| compound | symmetry | system | theory | remark | ¹⁷O isotropic hyperfine coupling constant [MHz] | electron–nuclear dipolar coupling constant T for ¹⁷O (A∥ = A_iso + 2T) [MHz] | ¹⁷O nuclear quadrupole coupling e²Qq/h [MHz] | N↑ − N↓ in the atom's Voronoi cell [electrons] |
|---|---|---|---|---|---|---|---|---|
| HfO2 | Pca21 | N on O's site next to Si on Hf's site, charge 0, spin 1/2, on the O site with 3 Hf at a mean 2.10 Å, about C1 symmetry, nucleus: O with 4 Hf at 2.11 to 2.27 Å, 2.88 Å from the atom with the most spin | PBEsol on HSE06 geometries | this charge is never the stable one; the electron may be partly the host's own | -5.32 | -3.16 | -1.53 | 0.019 |
| α-quartz silica | P3₂21, #154 | rhenium-for-silicon substitution (Re_Si), charge 0, spin 1/2, about C2 symmetry, nucleus: O with 2 Si at 1.61 Å, 3.89 Å from the atom with the most spin, mean of 2 alike | PBEsol on HSE06 geometries | - | -0.52 | -0.31 | -5.22 | 0.001 |